Compound & Space group & Method & Remark & Reciprocal of the direction-averaged inverse hole effective mass [mₑ] \\
\hline
Cs$_4$F$_3$Br & Pmmm & HSE06 & doubtful & 1.089 \\